Calculated properties

aluminum arsenide (space group F-43m), aluminum vacancy in the core of the 30° Al-core Shockley partial, Burgers vector 1/6⟨112⟩, line along ⟨110⟩, glide plane (111), core structure: glide set, with its core atoms paired along the line, one defect per 16.1 Å of line | DFT (r2SCAN) | separation between the most favourable binding site and the centre of the dislocation core in charge state +1: 0.6 Å | excess Voronoi cell volume in the defect-free core at its preferred segregation site (charge state +1): 1.9 %
boron nitride (space group F-43m), N vacancy in the core of a perfect screw dislocation, 1/2⟨110⟩ Burgers vector, ⟨110⟩ line direction, most stable core configuration found, defect spacing 10.2 Å along the line | DFT (r2SCAN) | separation between the most favourable binding site and the centre of the dislocation core in charge state +1: 0.7 Å | excess Voronoi cell volume in the defect-free core at its preferred segregation site (charge state +1): 11.2 %
gallium(III) arsenide (space group F-43m), As vacancy at the Ga-type core of the pure-edge Lomer dislocation, Burgers vector 1/2⟨110⟩, line along ⟨110⟩, glide plane (001), core structure: 5/7 ring, one defect per 16.0 Å of line | DFT (r2SCAN) (remark: the crystal between the cell's cores is strongly sheared) | separation between the most favourable binding site and the centre of the dislocation core in charge state +1: 3.4 Å | excess Voronoi cell volume in the defect-free core at its preferred segregation site (charge state +1): -6.0 %